DFT results

DD-PBE0 on HSE06 geometries run on cubic Y₂O₃, F_O–Ca_Y complex, charge -1, spin 1/2, on the Y site with 6 O at a mean 2.28 Å, about C1 symmetry, nucleus: Ca with 5 O at 2.27 to 2.38 Å and 1 F at 2.30 Å, part of the defect, 4.24 Å from the atom with the most spin finished: quadrupole coupling constant e²qQ/h of ⁴³Ca = -4.07 MHz, Voronoi spin population of the atom = 0.001 electrons
DD-PBE0 on HSE06 geometries run on alpha-Al₂O₃ (R-3c, rhombohedral), Zn_Al–Ca_Al complex, charge -1, spin 1/2, about C1 symmetry, nucleus: Ca with 6 O at 2.08 to 2.34 Å, part of the defect, 4.11 Å from the atom with the most spin finished: quadrupole coupling constant e²qQ/h of ⁴³Ca = -4.75 MHz, Voronoi spin population of the atom = 0.014 electrons